Calculated properties

Crystal	Symmetry	Theory	Remark	Calculated E$_{g}$ [eV]
Tm$_{2}$MgSe$_{4}$	Fd-3m	HSEsol	4f levels left out	2.1